First-principles data

| Compound | Space group | System | Method | Result |
|---|---|---|---|---|
| BaSc₂Te₄O₁₂ | P1̄ | uniaxial strain ε = -2.4% along [100] | mBEEF | median energy of the optical transitions 7.759 eV |
| Li₂BaSiO₄ | I4̄2m | under biaxial strain of +1% in the (100) plane | r²SCAN | median energy of the optical transitions 11.48 eV; energy relative to the unstrained cell 0.816 meV/atom; mean in-plane stress, positive in tension 1.224 GPa |
| ordered Mg₀.₅Cd₀.₅S₀.₅Te₀.₂₅Se₀.₂₅ | Pm | - | r²SCAN | median energy of the optical transitions 6.013 eV |
| Ag₂GeSSe₂ | Cmc2₁ | - | r²SCAN | median energy of the optical transitions 4.130 eV |
| O3-NaScO₂ | - | shear strain of +6.75% between the [0001] and [11̄00] directions | PBEsol | median energy of the optical transitions 8.078 eV; energy relative to the unstrained cell 9.154 meV/atom; shear stress 3.859 GPa |
| LiAgCrO₄ | I4̄ | uniaxial strain ε = +3.6% along [001] | SG4 | median energy of the optical transitions 4.292 eV; energy relative to the unstrained cell 1.384 meV/atom; uniaxial stress, positive in tension 0.901 GPa |
| ilmenite-type CaSnO₃ | - | shear strain of +1.5% between the [11̄00] and [112̄0] directions | PBEsol | median energy of the optical transitions 8.512 eV; energy relative to the unstrained cell 0.565 meV/atom; shear stress 0.886 GPa |
| Cu₂SiSe₃ | Cc | (100)-plane biaxial strain: +4.5%, cell clamped out of plane | r²SCAN | median energy of the optical transitions 3.068 eV; energy relative to the unstrained cell 39.61 meV/atom; mean in-plane stress, positive in tension 6.191 GPa |
| Rb2TlCl5 | I4mm | on the lattice of Cs2TlCl5 | r2SCAN+D3(BJ) | median energy of the optical transitions 9.190 eV |
| Pb₂Li₂STeF₂ | P4mm | at the lattice parameters of Ba₂Li₂STeF₂ | rev-vdW-DF2 | median energy of the optical transitions 3.912 eV |
| Al₂Se₃ | Pna2₁ | - | TASK | median energy of the optical transitions 7.031 eV |
| Cs₂TlCl₅ | I4mm | - | PBEsol | median energy of the optical transitions 8.418 eV |
| AgVO₃ | C2/m | - | PBEsol | median energy of the optical transitions 4.687 eV |
| TiSn₂S₂Se₄ | P3m1 | under an applied pressure of 3 GPa | mBEEF | median energy of the optical transitions 3.551 eV |
| Y₃GaO₆ | Cmc2₁ | - | r²SCAN | median energy of the optical transitions 9.692 eV |
| MgTiO₃ perovskite | Pnma | - | evGW@r2SCAN | median energy of the optical transitions 8.817 eV |